Computed values

crystal & system & theory & remark & binding energy to the surface (negative if bound) [eV] \\
\hline
SiCl4 on the (101) surface of α-cristobalite SiO2 carrying 4.9 OCH3 groups per nm² & 0.61 intact molecules per nm² & RPBE-D3//r2SCAN+rVV10 & not checked against measurements; distant slab atoms move, so it may depend on the cell's size; at best metastable, as a reacted form is lower in r2SCAN+rVV10 & -0.31 \\